DFT results

Crystal	Symmetry	Case	Functional	Remark	Result
Ca5Zn2In	I4/mcm, tetragonal	(101)-oriented surface, Ca-terminated, with Ca and Zn beneath	r²SCAN	-	WF 2.66 eV
Cd(CH4N2S)2(SCN)2·2H2O	P-1, triclinic	In dopant on a Cd site	DD-RSH-CAM	further charges may be stable	(1+/1−) thermodynamic transition level above the valence band edge 3.94 eV; (1+/1−) thermodynamic transition level below the conduction band edge 2.53 eV
Y3VO5(OH)3	P21/m, monoclinic	(12-1)-oriented surface, terminated by H (out of O3H2), with OH, O3H (out of O3H2) and VO beneath, from the bulk band edges	HSE06	-	electron affinity χ 1.43 eV
Ba2YGaTe5	Cmc21, orthorhombic	(010)-oriented surface, terminated by half a plane of Te, with Te beneath, from the bulk band edges	r²SCAN+rVV10	-	valence band maximum below the vacuum level 5.57 eV
Au2O(SeO3)2	Pba2, orthorhombic	N dopant on an O site, 4c position, (x, y, z) = (0.12, 0.62, 0.36)	HSE06	-	(0/1−) thermodynamic transition level above the valence band edge 2.04 eV; (0/1−) thermodynamic transition level below the conduction band edge 0.95 eV
wurtsalt ZnZrN2	-	missing N atom, 1c position, (x, y, z) = (2/3, 1/3, 0.19)	DD-RSH-CAM	further charges may be stable	(3+/2+) thermodynamic transition level above the valence band edge 0.75 eV; (3+/2+) thermodynamic transition level below the conduction band edge 2.64 eV; (2+/1+) thermodynamic transition level above the valence band edge 0.91 eV; (2+/1+) thermodynamic transition level below the conduction band edge 2.48 eV; (1+/0) thermodynamic transition level above the valence band edge 2.76 eV; (1+/0) thermodynamic transition level below the conduction band edge 0.63 eV
CoIr4	I4/m, tetragonal	(100)-oriented surface, Co-terminated, with Ir beneath and, on the other side, Ir-terminated, with Ir, Ir and Ir beneath	r²SCAN	-	average surface energy of the two slab faces 3.08 J m⁻²; average isotropic surface stress (positive = tensile) 2.6 N/m
AlB2-type HfB2	P6/mmm, hexagonal	Te at infinite dilution	r²SCAN	it replaces Hf	enthalpy of solution at saturation 6.37 eV; misfit volume ΔV 6.1 Å³ per solute atom